DFT results

HSE06 gives Mn on Si's site in 3C-SiC (space group F-43m) (3C polytype, charge 0, spin 3/2, about Cs symmetry, nucleus: Si with 4 C at 1.88 to 1.89 Å, 3.09 Å from the atom with the most spin, mean of 2 alike, the higher in isotropic coupling's size of 2 such) (remark: the isotropic part lacks core polarization) an eigenvalue of A(²⁹Si) closest to zero of -10.9 MHz, a ²⁹Si hyperfine parameter A2 (principal values ordered by magnitude) of -11.3 MHz and a largest-magnitude principal component of A(²⁹Si) of -13.5 MHz.
HSE06 predicts that the Niᵢ–Zn_Si pair in diamond cubic silicon (charge -1, spin 1/2, about Cs symmetry, nucleus: Si with 4 Si at 2.33 to 2.36 Å, 4.52 Å from the atom with the most spin, mean of 2 alike) (remark: the isotropic part lacks core polarization) has an eigenvalue of A(²⁹Si) closest to zero of -24.2 MHz, a ²⁹Si hyperfine parameter A2 (principal values ordered by magnitude) of -24.5 MHz and a largest-magnitude principal component of A(²⁹Si) of -35.2 MHz.
HSE06 gives Pb on Si's site in β-Si3N4 (space group P63/m) (charge -1, spin 1/2, about Cs symmetry, nucleus: Si with 4 N at 1.65 to 1.76 Å, 3.04 Å from the atom with the most spin, mean of 2 alike) (remark: this charge is never the stable one; the isotropic part lacks core polarization) an eigenvalue of A(²⁹Si) closest to zero of 7.00 MHz, a ²⁹Si hyperfine parameter A2 (principal values ordered by magnitude) of 8.82 MHz and a largest-magnitude principal component of A(²⁹Si) of 9.57 MHz.
HSE06 predicts that Se_Si in zinc-blende SiGe (space group F4̄3m, no. 216) (an ordered alloy, charge +1, spin 1/2, about Td symmetry, nucleus: Si with 4 Ge at 2.40 Å, 5.92 Å from the atom with the most spin, mean of 12 alike) (remark: the isotropic part lacks core polarization) has an eigenvalue of A(²⁹Si) closest to zero of -12.5 MHz, a ²⁹Si hyperfine parameter A2 (principal values ordered by magnitude) of -12.7 MHz and a largest-magnitude principal component of A(²⁹Si) of -14.5 MHz.